Simulation summary

TiAu2Zn (Fm-3m, cubic)
functional: r2SCAN
plasma frequency: 4.98 eV
rms Fermi velocity: 5.49 ×10⁵ m/s
resistivity times mean free path: 11.4 ×10⁻¹⁶ Ω m²

SrIn3Bi2 (C2/m)
functional: r²SCAN+rVV10
plasma frequency: 2.92 eV
rms Fermi velocity: 5.86 ×10⁵ m/s
resistivity times mean free path: 36.0 ×10⁻¹⁶ Ω m²
lowest plasma frequency: 2.28 eV
highest plasma frequency: 3.37 eV
resistivity times mean free path along best axis: 28.8 ×10⁻¹⁶ Ω m²

CaLa3Ru (P1, triclinic)
functional: r2SCAN
plasma frequency: 1.56 eV
rms Fermi velocity: 1.87 ×10⁵ m/s
resistivity times mean free path: 41.3 ×10⁻¹⁶ Ω m²
lowest plasma frequency: 1.35 eV
highest plasma frequency: 1.71 eV
resistivity times mean free path along best axis: 34.4 ×10⁻¹⁶ Ω m²

La3Rh2 (R-3c, rhombohedral)
functional: r2SCAN
plasma frequency: 2.45 eV
rms Fermi velocity: 3.60 ×10⁵ m/s
resistivity times mean free path: 32.0 ×10⁻¹⁶ Ω m²
lowest plasma frequency: 2.29 eV
highest plasma frequency: 2.75 eV
resistivity times mean free path along best axis: 25.9 ×10⁻¹⁶ Ω m²

Ag3ZnAl6 (P-3m1, trigonal)
functional: r2SCAN
plasma frequency: 6.75 eV
rms Fermi velocity: 10.2 ×10⁵ m/s
resistivity times mean free path: 12.0 ×10⁻¹⁶ Ω m²
lowest plasma frequency: 6.29 eV
highest plasma frequency: 6.97 eV
resistivity times mean free path along best axis: 11.5 ×10⁻¹⁶ Ω m²

ScFeIn2 (Cmcm, orthorhombic)
functional: r2SCAN
plasma frequency: 3.57 eV
rms Fermi velocity: 4.25 ×10⁵ m/s
resistivity times mean free path: 18.3 ×10⁻¹⁶ Ω m²
lowest plasma frequency: 3.26 eV
highest plasma frequency: 3.79 eV
resistivity times mean free path along best axis: 16.1 ×10⁻¹⁶ Ω m²

Ba5SrAu4 (C2/m, monoclinic)
functional: r2SCAN
plasma frequency: 2.31 eV
rms Fermi velocity: 3.66 ×10⁵ m/s
resistivity times mean free path: 35.3 ×10⁻¹⁶ Ω m²
lowest plasma frequency: 2.15 eV
highest plasma frequency: 2.49 eV
resistivity times mean free path along best axis: 30.0 ×10⁻¹⁶ Ω m²

Ca2Pd5Bi (I4mm, tetragonal)
functional: r2SCAN
plasma frequency: 3.74 eV
rms Fermi velocity: 4.41 ×10⁵ m/s
resistivity times mean free path: 16.7 ×10⁻¹⁶ Ω m²
lowest plasma frequency: 3.67 eV
highest plasma frequency: 3.89 eV
resistivity times mean free path along best axis: 16.2 ×10⁻¹⁶ Ω m²

CaHf3Zr2N6 (C2/m, monoclinic)
functional: r2SCAN
plasma frequency: 3.97 eV
rms Fermi velocity: 6.24 ×10⁵ m/s
resistivity times mean free path: 20.6 ×10⁻¹⁶ Ω m²
lowest plasma frequency: 3.20 eV
highest plasma frequency: 4.72 eV
resistivity times mean free path along best axis: 15.3 ×10⁻¹⁶ Ω m²

Mn5Sn7 (I4mm, tetragonal)
functional: r2SCAN
plasma frequency: 2.91 eV
rms Fermi velocity: 3.72 ×10⁵ m/s
resistivity times mean free path: 23.7 ×10⁻¹⁶ Ω m²
lowest plasma frequency: 2.50 eV
highest plasma frequency: 3.60 eV
resistivity times mean free path along best axis: 17.2 ×10⁻¹⁶ Ω m²

La3RuBi (Pnma, orthorhombic)
functional: r²SCAN+rVV10
plasma frequency: 1.48 eV
rms Fermi velocity: 2.17 ×10⁵ m/s
resistivity times mean free path: 52.4 ×10⁻¹⁶ Ω m²
lowest plasma frequency: 0.91 eV
highest plasma frequency: 1.77 eV
resistivity times mean free path along best axis: 38.7 ×10⁻¹⁶ Ω m²

V2FeSi (Ama2, orthorhombic)
functional: r2SCAN
plasma frequency: 2.18 eV
rms Fermi velocity: 1.78 ×10⁵ m/s
resistivity times mean free path: 20.0 ×10⁻¹⁶ Ω m²
lowest plasma frequency: 1.64 eV
highest plasma frequency: 2.52 eV
resistivity times mean free path along best axis: 16.0 ×10⁻¹⁶ Ω m²

Pt8Al2Si (C2/m, monoclinic)
functional: r2SCAN
plasma frequency: 3.68 eV
rms Fermi velocity: 4.61 ×10⁵ m/s
resistivity times mean free path: 18.3 ×10⁻¹⁶ Ω m²
lowest plasma frequency: 2.83 eV
highest plasma frequency: 4.09 eV
resistivity times mean free path along best axis: 15.0 ×10⁻¹⁶ Ω m²

Zr5Sb4 (P63/mcm, hexagonal)
functional: r2SCAN
plasma frequency: 3.08 eV
rms Fermi velocity: 3.20 ×10⁵ m/s
resistivity times mean free path: 19.4 ×10⁻¹⁶ Ω m²
lowest plasma frequency: 2.49 eV
highest plasma frequency: 4.00 eV
resistivity times mean free path along best axis: 12.8 ×10⁻¹⁶ Ω m²

WCo2Ni6 (C2/m, monoclinic)
functional: r2SCAN
plasma frequency: 3.24 eV
rms Fermi velocity: 2.17 ×10⁵ m/s
resistivity times mean free path: 11.3 ×10⁻¹⁶ Ω m²
lowest plasma frequency: 2.91 eV
highest plasma frequency: 3.42 eV
resistivity times mean free path along best axis: 10.3 ×10⁻¹⁶ Ω m²

YMg2Zn (Cmcm)
functional: r2SCAN
plasma frequency: 3.72 eV
rms Fermi velocity: 5.37 ×10⁵ m/s
resistivity times mean free path: 19.8 ×10⁻¹⁶ Ω m²
lowest plasma frequency: 2.90 eV
highest plasma frequency: 4.64 eV
resistivity times mean free path along best axis: 12.8 ×10⁻¹⁶ Ω m²

C16H12FeN6S4 (P21/c, monoclinic)
functional: r²SCAN+rVV10
plasma frequency: 0.58 eV
rms Fermi velocity: 1.05 ×10⁵ m/s
resistivity times mean free path: 170 ×10⁻¹⁶ Ω m²
lowest plasma frequency: 0.03 eV
highest plasma frequency: 1.01 eV
resistivity times mean free path along best axis: 57.0 ×10⁻¹⁶ Ω m²

Mg3Ni8In (R3m, rhombohedral)
functional: r2SCAN
plasma frequency: 3.96 eV
rms Fermi velocity: 3.01 ×10⁵ m/s
resistivity times mean free path: 10.6 ×10⁻¹⁶ Ω m²
lowest plasma frequency: 3.83 eV
highest plasma frequency: 4.03 eV
resistivity times mean free path along best axis: 10.4 ×10⁻¹⁶ Ω m²

Sr2Au3Sn4Bi (P-4m2, tetragonal)
functional: r2SCAN
plasma frequency: 3.31 eV
rms Fermi velocity: 5.92 ×10⁵ m/s
resistivity times mean free path: 29.1 ×10⁻¹⁶ Ω m²
lowest plasma frequency: 1.78 eV
highest plasma frequency: 3.86 eV
resistivity times mean free path along best axis: 22.2 ×10⁻¹⁶ Ω m²

CaNiPt2 (R-3m, rhombohedral)
functional: r2SCAN
plasma frequency: 3.55 eV
rms Fermi velocity: 3.78 ×10⁵ m/s
resistivity times mean free path: 15.7 ×10⁻¹⁶ Ω m²
lowest plasma frequency: 2.40 eV
highest plasma frequency: 4.01 eV
resistivity times mean free path along best axis: 12.8 ×10⁻¹⁶ Ω m²

Ti6CoNi (I4/mmm, tetragonal)
functional: r2SCAN
plasma frequency: 2.45 eV
rms Fermi velocity: 2.02 ×10⁵ m/s
resistivity times mean free path: 18.3 ×10⁻¹⁶ Ω m²
lowest plasma frequency: 2.12 eV
highest plasma frequency: 2.60 eV
resistivity times mean free path along best axis: 16.2 ×10⁻¹⁶ Ω m²

CaZrRh2 (P4/mmm, tetragonal)
functional: r2SCAN
plasma frequency: 4.15 eV
rms Fermi velocity: 5.81 ×10⁵ m/s
resistivity times mean free path: 17.8 ×10⁻¹⁶ Ω m²
lowest plasma frequency: 3.70 eV
highest plasma frequency: 4.93 eV
resistivity times mean free path along best axis: 12.3 ×10⁻¹⁶ Ω m²

Sc8PtGa2 (C2/m)
functional: r2SCAN
plasma frequency: 1.72 eV
rms Fermi velocity: 1.72 ×10⁵ m/s
resistivity times mean free path: 31.1 ×10⁻¹⁶ Ω m²
lowest plasma frequency: 1.53 eV
highest plasma frequency: 1.99 eV
resistivity times mean free path along best axis: 23.8 ×10⁻¹⁶ Ω m²

ZnGa4Sn (P6/mmm)
functional: r2SCAN
plasma frequency: 8.88 eV
rms Fermi velocity: 12.0 ×10⁵ m/s
resistivity times mean free path: 8.03 ×10⁻¹⁶ Ω m²
lowest plasma frequency: 6.64 eV
highest plasma frequency: 9.82 eV
resistivity times mean free path along best axis: 6.82 ×10⁻¹⁶ Ω m²

ThB2C (R-3m, rhombohedral)
functional: r2SCAN
plasma frequency: 3.96 eV
rms Fermi velocity: 6.92 ×10⁵ m/s
resistivity times mean free path: 22.3 ×10⁻¹⁶ Ω m²
lowest plasma frequency: 3.47 eV
highest plasma frequency: 4.18 eV
resistivity times mean free path along best axis: 20.1 ×10⁻¹⁶ Ω m²

chromium diarsenide (CrAs2) (C2/m, monoclinic)
functional: r2SCAN
plasma frequency: 2.70 eV
rms Fermi velocity: 3.69 ×10⁵ m/s
resistivity times mean free path: 26.5 ×10⁻¹⁶ Ω m²
lowest plasma frequency: 1.66 eV
highest plasma frequency: 3.64 eV
resistivity times mean free path along best axis: 14.5 ×10⁻¹⁶ Ω m²

La2Pd2Pt (Immm, orthorhombic)
functional: r2SCAN
plasma frequency: 3.95 eV
rms Fermi velocity: 5.13 ×10⁵ m/s
resistivity times mean free path: 16.9 ×10⁻¹⁶ Ω m²
lowest plasma frequency: 3.56 eV
highest plasma frequency: 4.18 eV
resistivity times mean free path along best axis: 14.5 ×10⁻¹⁶ Ω m²

CaAu4Zn (Cmcm, orthorhombic)
functional: r2SCAN
plasma frequency: 5.69 eV
rms Fermi velocity: 8.58 ×10⁵ m/s
resistivity times mean free path: 13.8 ×10⁻¹⁶ Ω m²
lowest plasma frequency: 5.34 eV
highest plasma frequency: 6.09 eV
resistivity times mean free path along best axis: 12.2 ×10⁻¹⁶ Ω m²

Y4ScIn5 (P4/mmm)
functional: r2SCAN
plasma frequency: 3.30 eV
rms Fermi velocity: 4.91 ×10⁵ m/s
resistivity times mean free path: 26.7 ×10⁻¹⁶ Ω m²
lowest plasma frequency: 2.52 eV
highest plasma frequency: 3.63 eV
resistivity times mean free path along best axis: 22.5 ×10⁻¹⁶ Ω m²

LaGd2Mg3CdIn2 (Amm2, orthorhombic)
functional: r2SCAN
plasma frequency: 1.81 eV
rms Fermi velocity: 2.79 ×10⁵ m/s
resistivity times mean free path: 45.3 ×10⁻¹⁶ Ω m²
lowest plasma frequency: 1.14 eV
highest plasma frequency: 2.66 eV
resistivity times mean free path along best axis: 22.8 ×10⁻¹⁶ Ω m²

Ca2Rh2Cu (Immm, orthorhombic)
functional: r2SCAN
plasma frequency: 3.68 eV
rms Fermi velocity: 4.58 ×10⁵ m/s
resistivity times mean free path: 19.4 ×10⁻¹⁶ Ω m²
lowest plasma frequency: 2.04 eV
highest plasma frequency: 5.36 eV
resistivity times mean free path along best axis: 10.4 ×10⁻¹⁶ Ω m²

Ru2AuGa3 (P4/mmm)
functional: r2SCAN
plasma frequency: 5.09 eV
rms Fermi velocity: 7.48 ×10⁵ m/s
resistivity times mean free path: 14.9 ×10⁻¹⁶ Ω m²
lowest plasma frequency: 4.02 eV
highest plasma frequency: 5.55 eV
resistivity times mean free path along best axis: 12.4 ×10⁻¹⁶ Ω m²